First-principles data

[rev-vdW-DF2] IrCl adsorbed on Al/Ir-terminated IrAl(110) precovered with 3.9 I per nm², 1.02 nm² cell: net adsorbate charge (Bader partitioning of the electron density) = -1.25 e, Δφ on adsorption = 0.27 eV, upper end of the adsorbate's harmonic vibrational spectrum = 296 cm-1
[r2SCAN on r2SCAN+rVV10 geometries] amorphous hydrogenated silicon-rich nitride (SiN:H) with 13 atomic percent hydrogen (simulation cell Si52N56H16), one HF molecule, at one cell's lowest site, centred 2.06 Å from the nearest atom of the undisturbed glass, closest contact H to N 1.54 Å (remark: not checked against measurements; the glass is a bond-switching model; for the intact gas, which may also react with the glass): solution energy (relative to the free gas, negative if bound) = -0.19 eV
[r²SCAN] a-InGaZnO (In:Ga:Zn = 3:1:1), O atom (bonded to 3 In; 3.05 Å from the defect) at an O vacancy holding one H (charge +1; as H on metal; the missing O was bonded to 4 In; nearest metals In at 2.1 Å, In at 2.3 Å, In at 2.3 Å, In at 2.5 Å and In at 3.1 Å) (remark: such values missed their lab check; a learned potential made the glass): ¹⁷O C_Q = 4.24 MHz, ηQ = 0.17
[ωB97M-V//r2SCAN+rVV10] clean AlSb(110), neutral Ga atom on Al's site, 1.61 nm² cell (remark: r2SCAN+rVV10 missed its lab check): ΔE_seg from layer 6 to the surface layer, negative when the atom prefers the surface layer = -0.19 eV, E_seg (layer 6 → layer 2), negative if favorable = 0.03 eV, ΔE_seg from layer 6 to layer 3, negative when the atom prefers layer 3 = -0.01 eV, E_seg, 6th → 4th layer (negative if favorable) = 0.00 eV
[PBEsol on HSE06 geometries] diamond cubic silicon (Fd-3m), Zn_{Si}–Pt_{Si} complex, charge -1, spin 1/2, about Cs symmetry, nucleus: Si with 3 Si at 2.33 to 2.35 Å and 1 Zn at 2.35 Å, 3.9 Å from the atom with the most spin (remark: sensitive to the k-mesh): ∫(ρ↑ − ρ↓) dV over the atom's Voronoi cell = 0.026 electrons
[harmonic transition-state theory on RPBE//rev-vdW-DF2] the reaction Ru(dmpd)2* → Ru(CH3C(CH)CHC(CH2)CH3)(dmpd)* + H* on Ru(10-15) precovered with 1.2 dmpd per nm², 1.69 nm² cell, dmpd: 2,4-dimethylpentadienyl (remark: may be too fast, as any rise to the separated fragments isn't counted): log₁₀ of the reaction probability per gas-surface collision at 300 °C, without blocking by the layer = -14.7
[r2SCAN-D4//ωB97X-D3(BJ)] gaseous MoCp(CO)3, name: tricarbonyl(cyclopentadienyl)molybdenum: EA_ad = 2.60 eV
[r2SCAN+rVV10] bare Cu2O(111), reaction Cu* + NbCl5(g) → [1 Nb in Cu's place, with 4 Cl adsorbed]* + CuCl(g) at a top Cu atom (originally bonded to 1 O), 1.24 nm² cell (remark: not checked against measurements; a state may be metastable; another spin state is close in energy; its electronic state is in doubt): reaction energy of the conversion = -2.57 eV
[ωB97M-V/SMD//B3LYP-D4] Hf–O bond cleavage in Hf(OH)3-OHf(OH)3 (a cluster model of HfO2) by HF in aqueous solution, 1 further explicit water, etchant at 1 mol/L, a path on which the metal first binds the new group (remark: this method missed its lab check; the metal has fewer neighbors than in many solids, so may react far more easily than its film; the metal may hold too few waters; ωB97M-V's barriers on metals are below measured ones; forms with a further bridge, which can be much lower, were left out): Gibbs free energy of activation ΔG‡ at 25 °C for the greatest climb from the reactants or any previously reached minimum = 68.1 kJ mol⁻¹, log10 of the Eyring rate constant per bond (s⁻¹) at 25 °C and 1 M etchant = 0.9
[PBEsol ΔSCF on r2SCAN+rVV10 geometries] OH- and H-passivated Ge(100)-2×1 (one of each per dimer, OH lining one side of the row and H the other), N atom (in C9H17N2Zr; bonded to 2 C and Zr; accepting an H bond from O; one of 2 alike) of the adsorbed product of the step O-H* + ZrCp(NMe2)3 → O-Zr(C5H5)(NMe2)2* + HNMe2, coverage 0.78 per nm² (remark: not checked against measurements; the product may have lower forms): N 1s core-level shift (CLS) vs. gas-phase CpZr(NMe2)3 N bonded to 2 C and Zr, mean of 3 alike atoms = -0.48 eV
[optB86b-vdW on r2SCAN geometries] tetragonal Ti2CN (I41/amd), interstitial rhenium (Re_{i}) diffusion, an ordered alloy (remark: not checked against measurements): Em along [100] = 1.15 eV, migration barrier in all three dimensions = 1.39 eV, transition-state solution energy of Re, highest saddle, vs. elemental bulk Re = 11.07 eV
[r2SCAN ΔSCF on r2SCAN+rVV10 geometries] hydroxylated monoclinic HfO2(-111), with 2.3 terminal OH, 2.3 bridging OH and 2.3 H2O per nm², Cl atom (bonded to Mo; accepting 2 H bonds from O) of intact adsorbed MoO2Cl2, coverage 0.76 per nm² (remark: its lab check passed, but had no case like this; a bond of the surface opens): Cl 2p3/2 core-level binding energy (CLBE, from the surface's pre-adsorption vacuum level, aligned to one measured peak) = 203.04 eV
[RPBE on r2SCAN geometries] tin in place of an ruthenium atom in amorphous Ru50Zr50, mean over sites (remark: the same calculation in r2SCAN missed its lab check; a learned potential made the glass; some hops differ from the host atom's; sites were chosen for an easy hop of the host's atom): vacancy-mechanism activation energy referenced to Ru self-diffusion, ΔEm − Eb with Eb positive for attraction = -0.23 eV
[r2SCAN+rVV10] amorphous SrTiO3, reaction Ti-O + H2 → Ti-H + H-O of one molecule with one Ti-O bond, at one 1.98 Å bond picked for a low transition state, with the attacked Ti bonded to 5 O, and the leaving O to 3 Ti and 1 Sr at angles of 96°, 107° and 156° to the bond, in the product (remark: a learned potential made the glass; other bonds change too; reducing the cations instead may be far more favourable; the attacked bond doesn't fully break): distance of the departing oxygen atom from the attacked titanium atom = 2.25 angstrom, Ti(attacked)–H(attacking, from the molecule) distance = 2.02 angstrom, internuclear distance r between the attacking and transferred H atoms of the molecule = 3.12 angstrom, leaving O–transferred H separation = 0.99 angstrom
[LAK on r2SCAN geometries] amorphous gallium zinc oxide with an atomic Ga:Zn ratio of 2:1, O atom (bonded to 2 Ga and 1 Zn; 3.17 Å from the defect) at an O vacancy (charge 0; the missing O was bonded to 2 Ga and 1 Zn; nearest metals Zn at 1.5 Å, Ga at 1.6 Å, Ga at 1.8 Å, Ga at 3.1 Å and Ga at 3.3 Å) (remark: such values missed their lab check; a learned potential made the glass): ¹⁷O C_Q = 4.77 MHz
[r²SCAN] beta-silicon nitride, O_{i}–Hf_{Si} complex, net spin 1 μB at charge -1 and 0 μB at charge -2, in a metastable form at charge -2 (remark: one charge is never the lowest (negative U); this method missed its lab check): (-1/-2) charge transition level above the VBM = 1.75 eV, (-1/-2) charge transition level below the CBM = 3.24 eV
[r2SCAN molecular dynamics] initially bare Cu(111), then modified (added N: 13.7 per nm²), recoil ejection of N from the surface, kick along the outward normal to the N atom, which has 4 N-Cu bonds to the surface and is outermost, 0.66 nm² cell at 0 K, one trajectory after a recoil of 6.271 eV (remark: may be off, as the trajectory didn't conserve energy well): sphere-integrated magnetic moment on the N after 5.93 fs = 0.00 μ_B, sphere-integrated magnetic moment on the N after 12.76 fs = 0.61 μ_B, sphere-integrated magnetic moment on the N after 20.07 fs = 1.04 μ_B, sphere-integrated magnetic moment on the N after 32.52 fs = 1.62 μ_B, sphere-integrated magnetic moment on the N after 48.82 fs = 1.79 μ_B, sphere-integrated magnetic moment on the N after 71.28 fs = 1.88 μ_B
[RPBE on rescaled rev-vdW-DF2 geometries] inward diffusion of C at the Al/Ru-terminated RuAl(110) surface, 1.3 C atoms/nm², from its most stable site up to 2.15 Å deep to that 2.15 to 4.3 Å deep (remark: not checked against measurements): overall energy barrier without zero-point correction = 1.54 eV
[ωB97M-V//ωB97X-D3(BJ)] the gas-phase dissociation MgCl(NiPr2) → MgCl + NiPr2 (remark: not checked against measurements): BDE at 0 K = 3.13 eV
[HSE] 4H-SiC (P63mc), Ti on Si's site next to interstitial H, 4H polytype, charge 0, spin 1/2, on the quasi-cubic site of Si, about Cs symmetry, nucleus: Ti with 1 H at 1.78 Å and 5 C at 1.98 to 2.55 Å, part of the defect and with the most spin (remark: transition-metal guests' couplings missed their lab check; this charge is never the stable one; much of the isotropic part may be the PAW potential's error; the orbital term is left out, and may be large): isotropic part of the ⁴⁷Ti hyperfine tensor = 37.1 MHz
[DD-PBE0] O_i defect in amorphous In-Ga-Zn oxide, cation ratio In:Ga:Zn = 5:1:3, at a site where it rests at charge 0 as a peroxide ion, with O bonded to Zn at 2.03 Å, In at 2.18 Å, In at 2.65 Å, and O bonded to In at 2.10 Å, In at 2.16 Å (remark: a learned potential made the glass; not checked against measurements, and a related check on crystals missed; a single hole may be bound too weakly; one site in one model): (0/-1) charge transition level below the CBM = 0.86 eV
[r2SCAN+rVV10] S vacancy near the interface of amorphous HfO2 on single-layer WS2, 1.5 Å into the monolayer WS2 from interface 1 (remark: one site in one model; shallow levels aren't counted): lowest-energy charge state when the Fermi level lies at the monolayer WS2 valence-band edge = 0.00 e, charge state with the lowest formation energy for EF at the CBM of ML WS2 = -1 e
[r2SCAN+rVV10] InP(110) surface carrying 4.1 adsorbed iodine atoms per nm², with no adsorbates beforehand, 1.47 nm² cell (remark: a rebuilt layer, which a real surface needn't reach; this method missed its lab check on level shifts): change in the vacuum level from the unmodified surface, with potentials aligned deep in the slab = 0.87 eV
[PBE0-D3(BJ)/SMD//B3LYP-D4] Ti–O bond cleavage by H3PO4 in the titanium silicate cluster model Ti(OSiH3)2(OH)-OSiH3 in aqueous solution, 3 further explicit waters, etchant at 1 mol/L, a path on which the metal first binds the new group (remark: this method missed its lab check; rough, as its top isn't a saddle; the metal has fewer neighbors than in many solids, so may react far more easily than its film; the metal may hold too few waters; ωB97M-V's barriers on metals are below measured ones; forms with a further bridge, which can be much lower, were left out): Gibbs free energy of activation ΔG‡ at 25 °C for the greatest climb from the reactants or any previously reached minimum = 36.8 kJ mol⁻¹, log10 of the Eyring rate constant per bond (s⁻¹) at 25 °C and 1 M etchant = 6.3